Computed values

[RPA@r²SCAN] ScAl2B3N6 (space group P31m) (remark: doubtful: it includes the strain energy of another functional's geometry): energy of mixing from AlBN2 and ScBN2 in the P3m1 structure = 11.82 meV/atom